Simulation summary

1. ZrNbSb (Pnma): r2SCAN+SOC density of states within about 0.4 eV of the Fermi level 0.454 states/eV per atom
2. trigonal Zr3Cr8Al (P3m1), zirconium-site hafnium (Hf_Zr) (next to 12 Cr and 4 Zr), on 1 of 9 sublattice sites: HSE density of states within about 0.4 eV of the Fermi level 0.687 states/eV per atom
3. rhombohedral Ta2NbMoC3 (R3m): HSE density of states within about 0.4 eV of the Fermi level 0.351 states/eV per atom
4. monoclinic Zn3Al2Sn3N8 (Pm), tin-site lead (Pb_Sn) (site 1 of 3), on 1 of 6 sublattice sites: r2SCAN+SOC density of states within about 0.4 eV of the Fermi level 0.133 states/eV per atom
5. rhombohedral Ti3InS6 (R-3), neutral vacancy on the indium sublattice (V_In), supercell size: 40 atoms: GGA-PBEsol density of states within about 0.4 eV of the Fermi level 0.386 states/eV per atom
6. tetragonal BaLaO (P4/nmm), oxygen-site carbon (C_O), on 1 of 8 sublattice sites: r²SCAN density of states within about 0.4 eV of the Fermi level 0.997 states/eV per atom
7. monoclinic Pd2Au3Cu (C2/m), palladium-site silver (Ag_Pd) (site 1 of 3), on 1 of 12 sublattice sites: r²SCAN density of states within about 0.4 eV of the Fermi level 0.363 states/eV per atom
8. rhombohedral Sc2Co3Ga (R-3m), neutral vacancy on the gallium sublattice (V_Ga), supercell size: 24 atoms: HSE density of states within about 0.4 eV of the Fermi level 0.457 states/eV per atom, spin polarisation near the Fermi level 0.40 %, net spin moment of the cell 15.26 μB, largest spin moment on one atom 1.877 μB
9. Nb4AlC3 MAX phase, niobium-site lithium (Li_Nb) (3-fold site), 12.5% Li-doped: r²SCAN density of states within about 0.4 eV of the Fermi level 0.303 states/eV per atom
10. AuCu I, gold-site tin (Sn_Au), on 1 of 16 sublattice sites: BEEF-vdW density of states within about 0.4 eV of the Fermi level 0.282 states/eV per atom
11. monoclinic TaWMo2Se8 (Cm): r²SCAN density of states within about 0.4 eV of the Fermi level 0.298 states/eV per atom
12. hexagonal SrPdP (P63/mmc), phosphorus-site sulfur (S_P), on 1 of 8 sublattice sites: r²SCAN (remark: doubtful) density of states within about 0.4 eV of the Fermi level 0.439 states/eV per atom
13. hexagonal YNi2Zn3 (P6/mmm), neutral yttrium-on-nickel antisite defect (Y_Ni), supercell size: 36 atoms: GGA-PBEsol density of states within about 0.4 eV of the Fermi level 0.557 states/eV per atom
14. orthorhombic Y2RuNiGa4 (Amm2), yttrium-site tantalum (Ta_Y) (next to 10 Ga and 3 Ni), on 1 of 8 sublattice sites: GGA-PBEsol density of states within about 0.4 eV of the Fermi level 0.596 states/eV per atom
15. TiNbGaC (P63mc), neutral Ga interstitial, 32-atom cell: HSE density of states within about 0.4 eV of the Fermi level 0.285 states/eV per atom
16. tetragonal MgPt6Al (P4/mmm), neutral magnesium-on-platinum antisite defect (Mg_Pt) (next to 4 Al and 8 Pt), supercell size: 32 atoms: r2SCAN+rVV10 density of states within about 0.4 eV of the Fermi level 0.606 states/eV per atom